Simulation summary

Compound & Symmetry & Method & Result \\
\hline
Au6Zn2Cu intermetallic & P-1 & DFT-PBEsol & average distance from Zn to its 12 nearest neighbors 2.761 Å \\
Hf3Zn2CdGa6 & C2/m & DFT-r2SCAN & average distance from Zn to its 12 nearest neighbors 2.863 Å; average distance from Cd to its 12 nearest neighbors 2.897 Å \\
Rh3Pt6Zn2Cd intermetallic & C2/m & DFT-r2SCAN & average distance from Zn to its 12 nearest neighbors 2.741 Å; average distance from Cd to its 12 nearest neighbors 2.780 Å \\